Co2IrBi (C2/m) | r2SCAN+rVV10 (remark: the magnetic order is undecided) | magnetic moment per atom: 1.1 Bohr magnetons per atom